First-principles data

Crystal & Symmetry & Theory & Remark & Result \\
\hline
tetragonal Fe4Ag5 & #139 & DFT-r2SCAN & - & density 9.210 g/cm³; mean distance to the nearest neighbour 2.570 Å; lattice constant a 8.365 Å; lattice constant c 3.931 Å; mean distance from the Ag site to its 12 nearest neighbours 2.836 Å \\
rhombohedral LaMgAuAg & #160 & LAK & - & calculated band gap 0.00 eV \\
trigonal SrOsIrSe6 & #149 & DFT-PBEsol & - & elastic constant C33 48.84 GPa; elastic constant C44 23.34 GPa; Poisson's ratio (Hill average) 0.360; longitudinal speed of sound in a polycrystal 3.426 km/s; transverse speed of sound in a polycrystal 1.600 km/s; elastic Debye temperature 188.4 K \\
orthorhombic BaCdF4 & #63 & DFT-PBEsol & doubtful & hole mass (harmonic mean over directions) 2.342 m_e \\